{"compound": "Ba5FGe4H5Pd2Rh2", "space_group": "I-4m2", "method": "r²SCAN", "enthalpy of formation [eV/atom]": -1.0}
{"compound": "As4Ga2HgSi", "space_group": "I-42m", "method": "r²SCAN", "enthalpy of formation [eV/atom]": -0.2}